Calculated properties

In2Sc4O in I4/mmm
functional: AM05
remark: doubtful: it includes the strain energy of another functional's geometry
E_form: -1.17 eV/atom

ordered CuIn0.5Ga0.5Se1.5S0.5 in Cm
functional: LDA
remark: doubtful: it includes the strain energy of another functional's geometry
E_form: -0.44 eV/atom